| formula | space group | case | method | remark | surface energy [J/m2] |
|---|---|---|---|---|---|
| monoclinic Ag4Cu3 (001) surface | C2/m, no. 12 | 7.5 Å film | DFT (r2SCAN) | - | 1.1 |
| tetragonal Al2BP2As (100) surface | I-4m2, no. 119 | 5.5 Å film | DFT (r2SCAN) | - | 1.0 |
| tetragonal Si4CGe3 (100) surface | I-42m, no. 121 | 5.2 Å film | DFT (r2SCAN) | - | 1.4 |
| tetragonal Np2Pd2In (100) surface | P4/mbm, no. 127 | 7.5 Å film | DFT (LDA) | not the ground state | 1.7 |
| trigonal SrPtWO6 (11-20) surface | P312, no. 149 | 7.9 Å film | hybrid DFT (HSE06) | doubtful: a missing or small moment may come from starting with too little spin, or none | 1.2 |
| orthorhombic Ti5VGa6 (001) surface | Immm, no. 71 | 17.5 Å film | BLYP | doubtful: it includes the strain energy of another functional's geometry | 0.9 |
| tetragonal YFe2GeP (100) surface | I4mm, no. 107 | 3.9 Å film | hybrid DFT (HSE06) | doubtful: it includes the strain energy of another functional's geometry | 1.0 |
| fluorite-type HgF2 (110) surface | - | 15.7 Å film | DFT (PBEsol) | - | 0.4 |
| hexagonal Mg3NiIn3Ge2 (10-10) surface | P-62m, no. 189 | 12.5 Å film | hybrid DFT (HSE06) | doubtful: it includes the strain energy of another functional's geometry | 0.6 |
| Mg3Y3PtSi2 | P-62m | (10-10) surface, 18.6 Å film | PET-OMat-S (machine-learned potential) | - | 1.2 |
| Ti2TaMo2 | R-3m | (0001) surface, 9.2 Å film | r2SCAN+SOC | - | 2.5 |
| rhombohedral Ti3N (10-10) surface | R-3c, no. 167 | 5.9 Å film | DFT (LDA) | doubtful: it includes the strain energy of another functional's geometry | 2.7 |
| Y2Ni2Cu3 | C2/m | (100) surface, 13.2 Å film | SevenNet-l3i5 (machine-learned potential) | - | 1.0 |
| rhombohedral MgPtO3 (11-20) surface | R3c, no. 161 | 10.3 Å film | BEEF-vdW | doubtful: it includes the strain energy of another functional's geometry | 1.8 |
| orthorhombic TaMn2Co3 (010) surface | Cmmm, no. 65 | 18.5 Å film | DFT (PBEsol) | - | 2.6 |
| monoclinic La3Co2Ge4 (010) surface | C2/m, no. 12 | 6.2 Å film | DFT (PBEsol) | - | 1.4 |
| Zr2Ag4Zn3 | Fmmm | (001) surface, 20.1 Å film | hybrid DFT (HSE06) | doubtful: it includes the strain energy of another functional's geometry | 1.2 |
| BaPdSn | P213 | (001) surface, 7.1 Å film | DFT (PBEsol) | - | 0.8 |
| tetragonal Sr3Ti2O6 (101) surface | I4/mmm, no. 139 | 3.8 Å film | DFT (r2SCAN) | - | 1.1 |
| hexagonal SrIn5 (10-10) surface | P6/mmm, no. 191 | 13.4 Å film | hybrid DFT (HSE06) | doubtful: it includes the strain energy of another functional's geometry | 0.7 |
| tetragonal Ta3W2Ru (110) surface | P4/mmm, no. 123 | 9.0 Å film | hybrid DFT (HSE06) | doubtful: it includes the strain energy of another functional's geometry | 3.2 |
| monoclinic Ag2Al2SSe3 (100) surface | C2, no. 5 | 5.4 Å film | MACE-MPA-0 (machine-learned potential) | - | 0.6 |
| tetragonal Al2SiTe (110) surface | I-42d, no. 122 | 6.3 Å film | DFT (PBEsol) | - | 0.7 |
| cubic ScRh3 (311) surface | Pm-3m, no. 221 | 5.8 Å film | DFT (LDA) | doubtful: it includes the strain energy of another functional's geometry | 2.8 |